First-principles data

Formula, System, Functional, Remark, Result
"amorphous WO₃ with an OH density of 4.1 nm⁻², as a model of native W oxide", "reaction [C5H13O2Si]* + Ru(tmm)(CO)3 → [C5H13O2Si]Ru(tmm)(CO)2* + CO (Ru(tmm)(CO)3 = tricarbonyl(trimethylenemethane)ruthenium) at a full inhibitor layer of trimethoxy(propyl)silane (bound by Si(nPr)(OMe)3 + H* → SiC5H13O2* + CH4O; 2.0 per nm²), less one molecule per cell,, cell footprint 1.46 nm²", optB88-vdW//r2SCAN+rVV10, not checked against measurements; one patch of a glass that a learned potential made, reaction energy (from the separated reactants to the adsorbed products) 0.51 eV; reaction energy (from the separated reactants to the separated products) 0.82 eV
elementary step RuOF₄* + Si* → RuOF₃* + SiF* on Ru(0001), -, r2SCAN+rVV10//rev-vdW-DF2, this method puts whole depositions too far uphill, reaction energy (each species adsorbed separately) -1.67 eV
SiF₂I₂(ads) → SiF₂I(ads) + I(ads) on Ni-terminated δ-Ni₂Si(100) (axes b < a < c), -, rev-vdW-DF2, not checked against measurements; a bond is so stretched that an adsorbate may be little more than its pieces, reaction energy (each species adsorbed separately) -1.98 eV
"hydroxylated (1̄11) surface of monoclinic HfO₂, bearing 2.3 terminal and 2.3 bridging OH groups per square nanometre", "reaction O-Hf(NMe2)3* → O-Hf(NMe2)(NMeCH2)* + HNMe2 (hydrogen transfer between ligands; following O-H* + Hf(NMe2)4 → O-Hf(NMe2)3* + HNMe2; the grafted Hf is bonded to two O of the surface), cell cross-section 1.31 nm² parallel to the surface", ωB97M-V//r2SCAN+rVV10, not checked against measurements, "reaction energy (to the separated products) 2.40 eV; reaction energy (to the adsorbed products, before desorption) 1.07 eV; desorption energy of the gaseous product 1.33 eV"
*BH₃ → *BH₂ + *H over Co(0001), -, r2SCAN+rVV10//rev-vdW-DF2, not checked against measurements, reaction energy (each species adsorbed separately) 0.15 eV
α-cristobalite SiO2(101) with 4.9 single silanols per nm², "reaction O-Mo(NMe2)3* → O-MoH(NMe2)2* + MeN=CH2 (β-hydride elimination; following O-H* + Mo(NMe2)4 → O-Mo(NMe2)3* + HNMe2; the grafted Mo is bonded to one O of the surface), 1.63 nm² cell", ωB97M-V//r2SCAN+rVV10, not checked against measurements, "reaction energy (to the adsorbed products, before desorption) 1.02 eV"
the reaction WOF3* → WF3* + O* on Si-terminated tetragonal WSi2(112), -, rev-vdW-DF2, this method puts whole depositions too far uphill; the surface itself rearranges, reaction energy (each species adsorbed separately) 0.64 eV
amorphous Al2O3 with 7.2 OH per nm², "reaction [C5H9O2]* + MoCl5 → Cl* + [C5H9O2]MoCl4 at a full inhibitor layer of pivalic acid (bound by tBuCOOH + OH* → C5H9O2* + H2O; 3.6 per nm²), less one molecule per cell,, 1.11 nm² cell", rev-vdW-DF2//r2SCAN+rVV10, not checked against measurements; one patch of a glass that a learned potential made; the slab has a lower form, reaction energy (from the separated reactants to the separated products) 0.03 eV
the reaction SiF(CH3)2* → SiFCH3* + CH3* on Mo(110), -, rev-vdW-DF2, not checked against measurements, reaction energy (each species adsorbed separately) -0.28 eV
clean (100)-oriented TiN surface, "reaction Ru(dmbd)(CO)3 → Ru(CO)3* + dmbd* (Ru(dmbd)(CO)3 = tricarbonyl(2,3-dimethylbutadiene)ruthenium) at a full inhibitor layer of trimethoxy(propyl)silane (bound by Si(nPr)(OMe)3 → SiC5H13O2* + CH3O*; 1.7 per nm²), less one molecule per cell,, cell footprint 1.78 nm²", optB88-vdW//r2SCAN+rVV10, not checked against measurements; its electronic state is in doubt, reaction energy (from the separated reactants to the adsorbed products) -2.02 eV
CH₂(ads) → CH(ads) + H(ads) on CoAl(110) with mixed Al/Co termination, -, rev-vdW-DF2, not checked against measurements, reaction energy (each species adsorbed separately) -0.65 eV
the reaction MoCl* + H* → Mo* + HCl* on Si-terminated tetragonal MoSi2(112), -, optB88-vdW//rev-vdW-DF2, this method puts whole depositions too far uphill, reaction energy (each species adsorbed separately) 2.42 eV
NiAl(110) with 4.3 Br per nm² on its terrace, "etch step *AlBr + *Br → AlBr2(g) (the Al is an adatom, and takes Br from the terrace), 0.92 nm² cell", RPBE//r2SCAN+rVV10, not checked against measurements, "reaction energy (to the adsorbed products, before desorption) -0.34 eV; reaction energy (to the adsorbed product in its lowest form found) -0.34 eV"
reaction SiH2Cl2* → SiHCl2* + H* on Si-terminated CoSi2(111) precovered with 6.3 CH2CHCH2 per nm², 1.12 nm² of surface per periodic cell, r2SCAN+rVV10//rev-vdW-DF2, not checked against measurements; the surface itself rearranges; an adsorbed state may be short-lived; the search may have missed a lower arrangement of the layer, reaction energy (each species adsorbed separately) 1.29 eV
amorphous TiO₂ with 4.1×10¹⁴ OH/cm², "reaction O-[C5H13O2Si]* + HfCl4 → O-HfCl3* + [C5H13O2Si]Cl* at a full inhibitor layer of trimethoxy(propyl)silane (bound by Si(nPr)(OMe)3 + H* → SiC5H13O2* + CH4O; 2.0 per nm²), less one molecule per cell,, cell footprint 1.46 nm²", rev-vdW-DF2//r2SCAN+rVV10, not checked against measurements; one patch of a glass that a learned potential made; other bonds change too, reaction energy (from the separated reactants to the adsorbed products) -0.45 eV
*Al(C₂H₅)₂ + *TiI₄ → *Al(C₂H₅)₂I + *TiI₃ on Al-terminated Al₃Ti(110), -, r2SCAN+rVV10//rev-vdW-DF2, this method puts whole depositions too far uphill; may include the slab's own magnetism, reaction energy (each species adsorbed separately) 0.10 eV
dissociative step CoI → Co + I with all species adsorbed on Co/Si-terminated CoSi(100), -, r2SCAN+rVV10//rev-vdW-DF2, this method puts whole depositions too far uphill; the energy of spin polarization is rev-vdW-DF2's; the slab's lower magnetic state isn't used, reaction energy (each species adsorbed separately) 0.88 eV
"amorphous Si₃N₄, surface groups: 4.3 NH₂/nm² + 4.3 NH/nm²", "reaction N-H* + HfCp(NMe2)3 → N-Hf(C5H5)(NMe2)2* + HNMe2 (HfCp(NMe2)3 = (cyclopentadienyl)tris(dimethylamido)hafnium) at a full inhibitor layer of 1,2,4-triazole (bound by triazole + NH2* → C2H2N3* + NH3; 3.4 per nm²), less one molecule per cell,, cell footprint 1.16 nm²", HSE06-D3(BJ)//r2SCAN+rVV10, not checked against measurements; its edge-sharing tetrahedra may be unusually reactive; one patch of a glass that a learned potential made; the slab has a lower form, reaction energy (from the separated reactants to the adsorbed products) 0.20 eV; reaction energy (from the separated reactants to the separated products) -0.08 eV
"elementary step cyclo[C(CH₂CH₃)(SiH)CHCHCHCH]* → C5H4Et* + SiH* on IrSi(011) (Si termination, cell axes b < a < c)", -, rev-vdW-DF2, not checked against measurements, reaction energy (each species adsorbed separately) 0.19 eV
surface reaction CNH(ads) → NH(ads) + C(ads) on Mo/N-terminated β-Mo₂N(001), -, optB88-vdW//rev-vdW-DF2, not checked against measurements; the program warned about an electronic state, reaction energy (each species adsorbed separately) -1.17 eV
"*CH₂CCC → *CH₂C + *C2 on NiSi(111) (Ni/Si-terminated, Si precoverage 13.0 nm⁻²)", 1.16 nm² of surface per periodic cell, RPBE//rev-vdW-DF2, not checked against measurements; the surface itself rearranges, reaction energy (each species adsorbed separately) 0.32 eV
the reaction AlBr2Cl* → AlBr2* + Cl* on Al-terminated Al3Ta(110), -, RPBE//rev-vdW-DF2, this method puts whole depositions too far uphill, reaction energy (each species adsorbed separately) 0.31 eV
otherwise H-passivated Si(110) surface, "reaction SiH3* + H* → SiH2* + H2(g) (elimination from an adsorbed fragment; the group's H leaves with the other site's H) at two bonded surface atoms (Si-SiH3 and Si-H), cell cross-section 1.25 nm² parallel to the surface", HSE06-D3(BJ)//r2SCAN+rVV10, not checked against measurements; the path's product lies well above the lowest, "reaction energy (to the separated products) 2.57 eV; reaction energy (to the adsorbed products, before desorption) 2.47 eV; desorption energy of the gaseous product 0.10 eV"
reaction H2* → 2 H* on Si-terminated HfSi(210) (axes b < c < a), -, r2SCAN+rVV10//rev-vdW-DF2, not checked against measurements, reaction energy (each species adsorbed separately) -0.10 eV
the reaction CH3CH2CH3* → CH3CH2CH2* + H* on Si-terminated MnP-type RhSi(011) (axes b < a < c), -, optB88-vdW//rev-vdW-DF2, not checked against measurements, reaction energy (each species adsorbed separately) -0.30 eV
amorphous SiOₓ with x = 1.5 (modelled as Si44O66), "reaction Si-Si + H2O → Si-OH + H-Si of one molecule with one Si-Si bond, mean over 2 typical bonds", PBE0-D3(BJ) on r2SCAN+rVV10 geometries, the same calculation in r2SCAN+rVV10 missed its lab check on reaction energies; the glass is a bond-switching model; many such bonds gave no path, "reaction energy (from the free gas and the empty glass, negative if favourable) -0.32 eV"
reaction Hacac* → acac* + H* on Al/Ir-terminated IrAl(110), "Hacac: acetylacetone (enol), acac: acetylacetonate", r2SCAN+rVV10//rev-vdW-DF2, not checked against measurements, reaction energy (each species adsorbed separately) -0.62 eV
*BHN(CH₃)₂ → *BN(CH₃)₂ + *H over W(110), -, optB88-vdW//rev-vdW-DF2, not checked against measurements, reaction energy (each species adsorbed separately) -0.08 eV
porous low-k organosilicate glass (SiCOH) with two methyl groups per three Si atoms (simulated as Si₂₇C₁₈O₄₅H₅₄), "reaction Si-O + HF → Si-F + H-O of one molecule with one Si-O bond, lowest value found among bonds of this type", r2SCAN on r2SCAN+rVV10 geometries, the same calculation in r2SCAN+rVV10 missed its lab check on reaction energies; the glass is a bond-switching model, "reaction energy (from the free gas and the empty glass, negative if favourable) -0.60 eV"
reaction cyclo[CH2CH2CH2CH2CH]* → cyclo[CH2CH2CH2CHCH]* + H* on Al-terminated γ-TiAl(110), -, r2SCAN+rVV10//rev-vdW-DF2, not checked against measurements; the slab's lower magnetic state isn't used, reaction energy (each species adsorbed separately) -0.19 eV
fragmentation of adsorbed SiH₃CH₂CHCH₂ into CH₂CHCH₂ and SiH₃ adspecies on Si-terminated NiSi₂(111), -, rev-vdW-DF2, not checked against measurements, reaction energy (each species adsorbed separately) -0.43 eV
*SiIOCH(CH₃)₂ → *CH₃CH(CH₃)O + *SiI on the Si-terminated (111) facet of C54-TiSi₂, -, r2SCAN+rVV10//rev-vdW-DF2, not checked against measurements, reaction energy (each species adsorbed separately) 0.20 eV